First-principles data

Crystal & Symmetry & System & Theory & Remark & Result \\
\hline
amorphous In-Ga-Zn oxide (In:Ga:Zn = 2:1:2) & - & Zn atom (with a share of the trapped electrons; neighbours O at 1.94, 1.99 and 2.09 Å; nearest metal Ga at 2.45 Å; 1.84 Å from the defect) at an O vacancy (charge 0; the missing O was bonded to 1 In, 1 Ga and 1 Zn; nearest metals Ga at 1.7 Å, Zn at 1.8 Å, Zn at 2.6 Å, In at 2.9 Å and Ga at 3.7 Å) & r2SCAN ΔSCF & not checked against measurements; a learned potential made the glass & Zn 2p core-level binding energy shift relative to the Zn average in the defect-free film -0.26 eV \\
amorphous In-Ga-Zn-O (In:Ga:Zn = 5:1:6) & - & O atom (bonded to 1 In and 3 Zn at 2.00 to 2.11 Å), pristine, quenched model 5 & r2SCAN with semicore states & such values missed their lab check; a learned potential made the glass & ¹⁷O quadrupolar coupling constant C_Q 1.08 MHz \\
4H-SiC & - & aluminum substituting for carbon, C(k) site, total magnetization 1 μ_B (q = +4) and 2 μ_B (q = +3) & HSE & it has rearranged away from the named sites; the spin is unsure; such values missed their lab check & Franck–Condon energy E$_{FC}$ in final charge state +4, from the ground-state geometry of initial charge state +3 0.82 eV; Franck–Condon energy E$_{FC}$ in final charge state +3, from the ground-state geometry of initial charge state +4 1.06 eV \\
wet-chemical oxidation of silicon by an aqueous HCl/H$_{2}$O$_{2}$ mixture as modeled at the Si-Si bond of the SiHF$_{2}$-SiH$_{3}$ cluster & - & 3 extra waters included explicitly, relative to the preassociated etchant at 1 M, multistep oxidation path & ωB97M-V/SMD//B3LYP-D4 & this method missed its lab check; in ωB97M-V/SMD it lies below a neighboring minimum, so is no barrier from that side & Gibbs energy of activation for TS1 measured from the separated reactants (Si-O formation and H transfer, 25 °C) 44.5 kJ mol⁻¹ \\
rhombohedral TiBaO$_{3}$ & - & lanthanum substituting for barium & DD-RSH-CAM & not converged with the cell's size; less sure for a partly filled d or f shell; this method missed its lab check & transition level ε(+/0) measured from the VBM 3.99 eV; transition level ε(+/0) measured down from the CBM 1.20 eV \\
a-InZnO (In:Zn = 1:2) & - & Zn atom (bonded to 4 O; 3.87 Å from the defect) at an O vacancy holding two H (charge +2; as one H on metal and a hydroxyl; the missing O was bonded to 1 In and 3 Zn; nearest metals Zn at 1.7 Å, In at 1.9 Å, Zn at 2.2 Å, Zn at 2.7 Å and In at 3.3 Å) & LAK on r2SCAN geometries & such values missed their lab check; a learned potential made the glass; the sign means little, as η is near 1 & ⁶⁷Zn C_Q -13.5 MHz \\
bare Mo(110) & - & gain peak (mostly the wag of NH2 bonded to Mo and N) in the infrared difference spectrum (after less before, reacting groups only, field normal to the surface, 20 cm-1 line width) of the step N2H4 → NHNH2* + H* (N2H4 dissociates at a bond to H), 1.1 nm² cell & r2SCAN+rVV10 & not checked against measurements; the product may have lower forms & gain in integrated IR intensity per cell, taken as that of one line of matching height 22 km/mol \\
otherwise clean InAs(110) surface & - & reaction H* + H* → H2(g) (recombinative desorption) at two bonded surface atoms (In-H and As-H), 1.57 nm² supercell & r2SCAN+rVV10 & - & Bader charge of the reacting As atom at the transition state -0.62 e; Bader charge of the reacting In atom at the transition state 0.84 e \\
dissociation of adsorbed Si$_{3}$H$_{8}$ into adsorbed SiH$_{3}$SiH$_{2}$ and SiH$_{3}$ on Si-terminated NbSi$_{2}$(10$\bar{1}$2) with 9.1 preadsorbed Cl atoms per nm² & - & supercell area of 1.53 nm² & RPBE//rev-vdW-DF2 & the layer has a lower arrangement that the search missed; the surface itself rearranges; the layer rearranges into a higher form than its reference, and a lower one may exist; the search may have missed a lower arrangement of the layer; may include a further rebuilding of the surface; getting through the layer probably has a higher barrier; only an estimate, as no saddle converged & saddle-point energy with respect to the gaseous reactant 2.87 eV \\
sinoite (Si$_{2}$N$_{2}$O) & - & defect pair of boron substituting for silicon and boron substituting for silicon, charge -1, spin 1/2, about C1 symmetry, nucleus: O with 2 Si at 1.62 to 1.63 Å, 2.82 Å from the atom with the most spin & HSE & - & N$_{p}$↑ − N$_{p}$↓ in the atom's PAW sphere 0.013 electrons \\
gaseous SiH2(AsH3) & - & name: (arsine)dihydridosilicon & G0W0@ωB97X-D3(BJ)//ωB97X-D3(BJ) & - & binding energy of occupied level 1, counted from the highest, with levels of like energy grouped 8.2 eV; binding energy of occupied level 2, counted from the highest, with levels of like energy grouped 11.2 eV; binding energy of occupied level 3, counted from the highest, with levels of like energy grouped 11.3 eV; binding energy of occupied level 4, counted from the highest, with levels of like energy grouped 14.4 eV; binding energy of occupied level 5, counted from the highest, with levels of like energy grouped 16.5 eV \\
reaction Rh(EtCp)(chd)* → Rh(cyclo[C(CHCH3)CHCHCHCH])(chd)* + H* on Rh(111) precovered with 5.7 NH per nm² & - & 1.57 nm² cell, chd: 1,3-cyclohexadiene & harmonic transition-state theory on r2SCAN+rVV10//rev-vdW-DF2 & the same calculation in rev-vdW-DF2 missed its lab check on clean surfaces' barriers; the barrier may be too high, as the path starts above the reactants' lowest state; the slab's lower magnetic state isn't used; may be too fast, as any rise to the separated fragments isn't counted & log10 of the forward rate constant in s⁻¹ at 200 °C 4.1; log10 of the forward rate constant in s⁻¹ at 300 °C 5.7; log10 of the forward rate constant in s⁻¹ at 400 °C 6.8 \\
amorphous In-Ga-Zn-O (In:Ga:Zn = 3:1:1) & - & O atom (bonded to 2 In and 1 Ga; to 3 In and 1 Ga without the defect; 3.71 Å from the defect) at interstitial H (charge -1; as a hydroxyl; nearest metals Ga at 2.4 Å, Zn at 2.5 Å, In at 2.6 Å, In at 2.8 Å and In at 2.9 Å) & LAK on r2SCAN geometries & such values missed their lab check; a learned potential made the glass; it may ionize in a larger cell; metals trap two of the electrons, and in HSE06 such forms are almost never as stable as charge +1; includes a lasting rearrangement of the glass & ¹⁷O quadrupolar coupling constant C_Q 2.68 MHz \\
zircon-type ZrSiO$_{4}$ & - & phosphorus substituting for silicon, charge +1, D2d symmetry, atom: the defect's P, with 4 O as neighbours & r²SCAN & - & single-atom spring constant k$_{max}$ along the stiffest direction with all other atoms clamped 73.8 eV/Å²; self-force constant along the middle principal axis with the rest of the lattice frozen 56.6 eV/Å²; lowest eigenvalue of the single-atom Hessian (all other atoms frozen) 56.5 eV/Å² \\
surface step SiH$_{3}$N(CH$_{3}$)$_{2}$(ads) → N(CH$_{3}$)$_{2}$(ads) + SiH$_{3}$(ads) on Co/Si-terminated CoSi(100) with a preadsorbed CO coverage of 3.4 nm⁻² & - & supercell area of 1.17 nm² & RPBE//rev-vdW-DF2 & only an estimate, as no saddle converged; the clean surface's value is doubtful & ΔE$_{TS}$ relative to the clean surface (gas-phase reference for both) 0.05 eV \\
Al(CH$_{3}$)$_{2}$Cl$_{2}$* → Al(CH$_{3}$)$_{2}$Cl* + Cl* on Al/Ru-terminated RuAl(110) & - & - & RPBE//rev-vdW-DF2 & this method puts whole depositions too far uphill; a bond is so stretched that an adsorbate may be little more than its pieces & Δ$_{r}$E for separately adsorbed species -0.41 eV \\
amorphous-phase Hf$_{2}$Si$_{2}$O$_{5}$N$_{2}$ & - & reaction Si-O + H2 → Si-H + H-O of one molecule with one Si-O bond, one scissile bond of 1.64 Å, chosen for a low-energy TS, Si under attack linked to 3 O and 1 N, leaving-group O linked to 1 Si and 2 Hf at 90° and 138° to the scissile bond & transition-state theory on r2SCAN+rVV10 & not checked against measurements; a learned potential made the glass; other bonds change too; the search is unsure in glasses with a metal; the attacked bond doesn't fully break; no tunnelling or back reaction & log10 of the rate constant in s⁻¹ from the pre-reaction complex at 400 °C 0.9; lg r at 400 °C (reaction frequency r per bond in s⁻¹, gas uptake equilibrated at 1 bar) -4.1; log10 of the rate constant in s⁻¹ from the pre-reaction complex at 900 °C 5.2; lg r at 900 °C (reaction frequency r per bond in s⁻¹, gas uptake equilibrated at 1 bar) 0.6 \\
vacancy-compensated La-doped ZrO$_{2}$ in the antipolar Pbca structure, 12.5% La on cation sites, 3.12% V_O on O sites & - & on a (111) polar-phase template at 0% epitaxial strain, in its own energetically favored orientation, one Zr$_{28}$La$_{4}$O$_{62}$ quasirandom configuration & r2SCAN+rVV10 & - & average AIM (Bader) charge of La 2.15 e; average AIM (Bader) charge of Zr 2.68 e; average AIM (Bader) charge of O -1.35 e \\
elementary step *CH$_{3}$CCHCCH → *CH$_{2}$CCHCCH + *H over Sc/Si-terminated ScSi(010) (lattice parameters ordered c < a < b) & - & - & rev-vdW-DF2 & not checked against measurements & Δ$_{r}$E for separately adsorbed species 0.14 eV \\
GaP & - & osmium substituting for gallium, charge 0, spin 1/2, about C3v symmetry, nucleus: P with 1 Os at 2.30 Å and 3 Ga at 2.37 Å, 2.3 Å from the atom with the most spin & HSE & - & spin density integrated over the atom's Voronoi cell 0.111 electrons; s contribution to the site's PAW-sphere spin magnetisation 0.005 electrons; N$_{p}$↑ − N$_{p}$↓ in the atom's PAW sphere 0.042 electrons; integrated d spin density inside the atomic PAW sphere 0.002 electrons \\
a-InGaO (In:Ga = 2:1) & - & O atom (bonded to 3 In and 1 Ga; 2.51 Å from the defect) at an O vacancy holding one H (charge +1; as H on metal; the missing O was bonded to 3 In and 1 Ga; nearest metals In at 2.2 Å, In at 2.2 Å, In at 2.2 Å, Ga at 2.3 Å and Ga at 4.0 Å) & LAK on r2SCAN geometries & such values missed their lab check; a learned potential made the glass & ¹⁷O quadrupolar coupling constant C_Q 2.92 MHz \\
h-BN & - & defect pair of carbon substituting for boron and a boron vacancy, at the measured lattice, charge -1, spin 1/2, about Cs symmetry, nucleus: B with 3 N at 1.39 to 1.50 Å, 1.39 Å from the atom with the most spin & r2SCAN on HSE06 geometries & - & e²qQ/h for ¹¹B 3.28 MHz; spin density integrated over the atom's Voronoi cell 0.007 electrons \\
amorphous In-Ga-Zn oxide (In:Ga:Zn = 1:3:6) & - & In atom (bonded to 5 O; 3.32 Å from the defect) at an O vacancy holding one H (charge +1; as H on metal; the missing O was bonded to 3 In and 1 Zn; nearest metals In at 2.2 Å, In at 2.5 Å, Zn at 2.5 Å, In at 2.5 Å and In at 3.0 Å) & r²SCAN & not checked against measurements; a learned potential made the glass; without the cell's charged background, about 0.2 eV higher per unit of positive charge; with the core hole its sign may differ & initial-state In 1s binding energy relative to the average for indium in the defect-free film 0.01 eV; change in the atom's initial-state In 1s binding energy on introducing the defect 0.13 eV \\
RhSi & No. 198 & freestanding NW (wire axis ∥ [110], D = 0.44 nm), 8 atoms per unit cell, composition Rh$_{4}$Si$_{4}$, T = 300 K, transport along the wire axis & PBEsol + non-self-consistent spin-orbit coupling on rescaled r2SCAN geometries & not checked against measurements; partly reconstructed from the ideal cut; run without spin, though it may be magnetic & ballistic conductance G$_{b}$ with E$_{F}$ shifted by -0.1 eV 1.55 G₀ \\